Compound  Symmetry  Case  Functional  Remark  Net spin on the atom (in its Voronoi cell) [electrons]
Si  -  cadmium substitutional, charge 0, spin 1, about C3v symmetry, nucleus: Si with 4 Si at 2.36 Å, 5.84 Å from the atom with the most spin, mean of 6 alike  DD-PBE0 on HSE06 geometries  the ground state is unsure  0.016
4H-SiC  P63mc  As on Si's site next to interstitial O, 4H polytype, charge 0, spin 1/2, on the quasi-cubic site of Si, about C1 symmetry, nucleus: Si with 1 O at 1.63 Å and 3 C at 1.85 to 1.87 Å, with the most spin  PBEsol on HSE06 geometries  this charge is never the stable one; probably depends on the cell's size  0.145